Calculated properties

formula, symmetry, case, method, formation energy [eV]
tetragonal ordered Sn0.5Ge0.5O, P4/nmm, "neutral tin self-interstitial, 32-atom cell, μ_i = μ_i(pure element)", r2SCAN+rVV10, 4.90
Sc6P2S3O, P-1, "neutral Sc vacancy (next to 3 P and 3 S), 36-atom cell, from the pure elements", DFT (r2SCAN), 2.76